Computed values

[PBE] (001) fcc indium surface, 12.0-Å-thick slab: computed band gap = 0.00 eV; vs experimental value: bulk In (I4/mmm): band gap 0 eV (a metal, no gap)
[rSCAN] hexagonal titanium diboride, neutral point defect C_i, 24-atom cell, B-rich growth conditions (remark: doubtful: it includes the strain energy of another functional's geometry): formation enthalpy = 6.25 eV
[PBE] Be3La2P4 (space group No. 187): lattice constant a = 7.411 Å, c = 4.222 Å, calculated density = 3.545 g/cm3, avg. NN distance r_NN = 2.303 Å, average bond length from P to its 2 closest atoms = 2.147 Å
[GW (G₀W₀@PBE)] ordered Na0.5Li0.5InTe2 (space group No. 97): computed band gap = 1.13 eV
[r2SCAN] (110) RuFe2Ni surface (space group No. 123), 6.3-Å-thick slab: WF = 4.81 eV
[PBEsol] NaBH4 (space group P42/nmc), neutral H vacancy, 24-atom cell: average outward breathing displacement of the defect's nearest neighbours = 0.102 Å, largest host-atom relaxation distance = 0.155 Å
[PBEsol] karrooite (MgTi2O5) (space group Cmcm), (001) surface, 5.1 Å film (remark: doubtful: it includes the strain energy of another functional's geometry): surface energy = 1.39 J m-2
[r2SCAN] SnSi3 (space group R3m), (11-20) surface, 6.1 Å film, hydrogen-capped: electron affinity = 3.28 eV